DFT results

r2SCAN gives a neutral vacant N site (Va_N) in ordered Hf0.75Ti0.25N (No. 166) a vacancy-induced Δμ_tot of 0.00 μB.